Simulation summary

The reaction N-TaCl4* + H → N-TaCl3* + HCl (ligand's removal by a hydrogen atom; following N-H* + TaCl5 → N-TaCl4* + HCl; the grafted Ta is bonded to one N of the surface) on θ-TaN(0001) terminated by a full layer of NH at the sites of the next N layer (0.89 nm² surface cell) was studied in r²SCAN+rVV10, where its ZPE shift of the forward reaction barrier, from the adsorbed state equals 0.01 eV.

Within HSE06 on r²SCAN geometries, a Ga atom (bonded to 5 O at 1.82 to 2.16 Å) in a-InGaO (In:Ga = 1:2) (sample 8, generated by quenching, no defect introduced) (remark: such values missed their lab check; a learned potential made the glass) is found to have a C_Q (e²qQ/h) of ⁷¹Ga of -28.1 MHz.

Within r²SCAN, an O atom (bonded to 2 Ga and 1 Zn at 1.81 to 1.92 Å) in a-GaZnO (Ga:Zn = 2:1) (sample 7, generated by quenching, no defect introduced) (remark: such values missed their lab check; a learned potential made the glass) is found to have a ¹⁷O quadrupolar coupling constant C_Q of 5.95 MHz and a ηQ of 0.31.

Within r²SCAN, an In atom (neighbours O at 2.10, 2.12, 2.13 and 2.23 Å; H at 1.84 Å; nearest metal In at 3.14 Å; 1.84 Å from the defect) at interstitial H (charge -1; as H on metal; nearest metals In at 1.8 Å, In at 2.0 Å, In at 3.1 Å, In at 3.2 Å and In at 3.2 Å) in amorphous In2O3 (remark: not checked against measurements; a learned potential made the glass; usually not the lowest form at this charge; without the cell's charged background, about 0.2 eV higher per unit of positive charge; with the core hole its sign may differ) is found to have an In 1s binding energy shift in the initial-state approximation, relative to the In mean in the pristine film of -0.03 eV and an In 1s BE shift (initial state only, same atom, defective minus pristine) of -0.19 eV.

The band of the antisymmetric Mo-O stretch of O bonded to Mo (mixed with the bend of OH bonded to Si; one mode per cell) at the reacting site after the step O-H* + MoO2Cl2 → O-MoO2Cl* + HCl on Si(111), with one OH on each top Si atom (1.2 nm² cell) was studied in rev-vdW-DF2 (remark: an idealized termination; the product may have lower forms), where its average interatomic distance in the bonds that stretch equals 1.717 Å.

Within binary-encounter-Bethe (BEB) theory on G0W0 levels//ωB97X-D3(BJ), gaseous SiMeF3 (name: trifluoro(methyl)silane) (remark: not checked against measurements) is found to have a Maxwellian electron-impact ionization rate coefficient at Te = 2 eV of 2.6e-17 m³/s, a Maxwellian electron-impact ionization rate coefficient at Te = 3 eV of 4.3e-16 m³/s, a Maxwellian electron-impact ionization rate coefficient at Te = 5 eV of 4.8e-15 m³/s and a Maxwellian electron-impact ionization rate coefficient at Te = 10 eV of 3.8e-14 m³/s.

Within PBEsol ΔSCF on r²SCAN+rVV10 geometries, a surface W atom (bonded to 10 W, and to 2 C and Ni of the adsorbate; level with the adsorbate-free surface's top heavy atom) beside the adsorbed product of the step Ni(CO)4 → Ni(CO)3* + CO* on pristine W(110) (surface concentration Γ = 0.88 nm⁻²) (remark: its lab check passed, but had no case like this; the product may have lower forms) is found to have a binding energy of the W 4f7/2 photoemission line (zero at the Fermi level, calibrated using one measured line) of 31.14 eV and a W 4f7/2 BE shift from the substrate signal of -0.25 eV.

Within DD-r²SCAN, the complex formed by hafnium-site silicon and hafnium-site titanium (Si_Hf–Ti_Hf) in hafnia (Pca2₁) (lowest formation energy configuration for each q) (remark: not checked against measurements) is found to have a lowest eigenvalue of the elastic dipole tensor in charge state 0 (positive for lattice expansion) of -19.8 eV, an intermediate eigenvalue of the elastic dipole tensor in charge state 0 (positive for lattice expansion) of -13.0 eV and a maximum eigenvalue of the elastic dipole tensor Pij for q = 0 (positive = expansive) of 7.8 eV.